DFT results

When IrIn6Si2O8 (space group Fm-3m) (-3.6% biaxial strain in the (001) plane, other dimensions held) is calculated with DFT (PBE), the E_strain is 32.22 meV per atom and the avg. in-plane stress (+ = tension) is -9.646 GPa.